Simulation summary

orthorhombic Cu2CoI4 [No. 42]
functional: r2SCAN
lattice constant a: 8.556 Å
lattice constant b: 8.560 Å
lattice constant c: 11.79 Å
density: 5.337 g/cm³
mean distance to the nearest neighbour: 2.594 Å
shortest distance from Cu to its first shell of neighbours: 2.604 Å

trigonal CaPb2Te3 [No. 164]
functional: PBEsol
remark: without LO-TO splitting
top optical phonon: 181 cm⁻¹

MgSn2S2Se [I4mm]
functional: HSE06
calculated band gap: 0.71 eV

rhombohedral SrCa2Ga4O9 [No. 155]
functional: r2SCAN
mean electron mass: 0.34 electron masses